DFT results

Compound; Space group; System; Theory; Result
MnAlAsSe; Pmm2, #25; temperature: 300; Boltzmann equation in r2SCAN; "mean relative phonon linewidth at room temperature (r2SCAN) 1.0 %; proportion of κL due to wave-like phonon tunnelling at room temperature (Boltzmann equation, r2SCAN) 2.25 %"
Mo3B2S9; P-62m; -; DD-r2SCANH with spin-orbit coupling; DD-r²SCANH Eg(min. direct) − Eg(fundamental) 0.00 eV